Calculated properties

PBE0-D3(BJ)//ωB97X-D3(BJ) predicts that the gas-phase dissociative ionization e⁻ + Pd(allyl)H → PdH⁺ + allyl + 2 e⁻ (remark: not checked against measurements) has a thermochemical threshold E<sub>th</sub>(0 K) of 10.78 eV.
PBE0-D3(BJ)//ωB97X-D3(BJ) gives electron-attachment-induced dissociation of gaseous BO into B⁻ and a neutral oxygen atom (remark: not checked against measurements) a thermochemical threshold E<sub>th</sub>(0 K) of 7.86 eV.
LDA predicts that monoclinic (P21/c) ZrO2 with Al on 12.5% of the cation sites and compensating vacancies on 3.12% of the O sites, with the dopants filling adjacent cation planes in turn, normal to the polar phase's a axis (fully relaxed Zr<sub>28</sub>Al<sub>4</sub>O<sub>62</sub> supercell) (remark: not checked against measurements) has a min(a<sub>pc</sub>, b<sub>pc</sub>, c<sub>pc</sub>) of 5.075 Å, a middle pseudocubic lattice parameter of 5.113 Å and a longest pseudocubic lattice parameter of 5.183 Å.
r2SCAN+rVV10//rev-vdW-DF2 predicts that CH<sub>2</sub>C(CH)C(CH<sub>2</sub>)O* + O* → CH<sub>2</sub>C(C)C(CH<sub>2</sub>)O* + OH* on Ru(10-11) (remark: the same calculation in rev-vdW-DF2 missed its lab check) has an E<sub>a</sub> relative to separately adsorbed reactants of 1.63 eV.